crystal, space group, system, functional, remark, result
bare a-InGaZnO4, -, "surface In atom (bonded to 4 O, and to N of the adsorbate; 1.0 Å below the adsorbate-free surface's top heavy atom) beside intact adsorbed In(NMe2)3, at a coverage of 0.86/nm²", r2SCAN ΔSCF on r2SCAN+rVV10 geometries, "its lab check passed, but had no case like this; one small patch, and a learned potential made the glass; its calibration, in a metal, may not carry over", "core-level In 3d5/2 binding energy (from the vacuum level of the adsorbate-free surface, calibrated to one measured line) 450.22 eV"
beta-Ga2O3, -, "tungsten atom occupying a gallium lattice site (WGa), on Ga bonded to 6 O at 2.00 Å on average, magnetization 1 μB per cell at charge +2 and 2 μB per cell at charge +1", HISS + one-dimensional multiphonon theory with HSE06 coupling, "the carrier changes its orbital on the way; from an extrapolated curve; other routes probably dominate; such values missed their lab check badly, and real capture can be far faster", direct multiphonon capture cross-section at 300 K (electron capture at charge +2) 7.5e-17 cm²
amorphous Al2O3 surface with OH at an areal density of 7.2 nm⁻², -, "O atom (bonded to C and Si, and to Al of the surface) of intact adsorbed SiMe3(OEt), at a coverage of 0.90/nm²", r2SCAN ΔSCF on r2SCAN+rVV10 geometries, "not checked against measurements; one small patch, and a learned potential made the glass; the surface is metastable, as it has a lower form", core-level O 1s binding-energy shift (relative to O bonded to C and Si in gaseous SiMe3(OEt)) 1.07 eV; initial-state part of the O 1s shift (relative to O bonded to C and Si in gaseous SiMe3(OEt)) 2.11 eV; final-state (screening) part of the O 1s shift (relative to O bonded to C and Si in gaseous SiMe3(OEt)) -1.04 eV
Rh, Fm-3m, "cleavage through a sheet of Li on Rh sites in the (111) plane, 4.0 Li per nm² or 1 per 4 primitive cells of the plane, neutral cell, cut between atomic planes 2.19 Å apart", PBEsol on rescaled r2SCAN geometries, not checked against measurements; may be of another magnetic state, relaxed work of separation (both faces together) 4.62 J/m²